We ran PBE+D3(BJ) on hexagonal LiAuSe (P6_3/mmc) (in the LiAuTe lattice) (remark: doubtful: it relaxed to a cell whose proportions differ from the given one's by over 8%) and found that its lowest optical phonon at the zone centre (negative if imaginary) is -132.1 cm⁻¹.